First-principles data

When the (100) surface plane of monoclinic Cd6S5Te (C2) (t_film = 12.6 Å) is calculated with HSE06@PBE, the computed bandgap energy is 2.0 eV.
We ran GGA-PBEsol on monoclinic Pb4STe2Se (C2/m) and found that its volume is 30 A^3/atom.
When tetragonal Ca2RuNiGe2 (P-4m2) is calculated with DFT-LDA, the density of states within about 0.4 eV of the Fermi energy is 0.654 states/eV per atom.
When the point defect V_Ba⁰ (12-fold site) in tetragonal BaBr2F8 (I-4) (cell size N_atoms = 44) is calculated with HSE (remark: doubtful: the run may have ended in a false, metastable or unconverged electronic or spin state), the computed largest gap near EF is 4.522 eV and the computed E_LUMO − E_HOMO is 0.000 eV.
When TiPd3Zn4 (P4/mmm) is calculated with BEEF-vdW, the volume is 15 A^3/atom.
When a sheet of CdI2-type CaI2 (P-3m1) (2 layers) is calculated with MGGAC, the valence band maximum below the vacuum level is 7.5 eV.
We ran r²SCAN on the point defect Cl_S in orthorhombic ordered BaS0.25Se0.75 (Pmmm) (1 out of 4) and found that its lattice constant a is 4.660 Å, its lattice parameter b is 6.594 Å, its c is 9.310 Å, its average bond length at the dopant site (6 nearest neighbors) is 3.380 Å and its atomic volume change ΔΩ/Ω0 is -0.167 %.
We ran r²SCAN on a (100) film of YNiSiN (about 7 Å thick (on the ordered crystal's own axes)) and found that its density of states within about 0.2 eV of the Fermi energy is 0.532 states/eV per atom.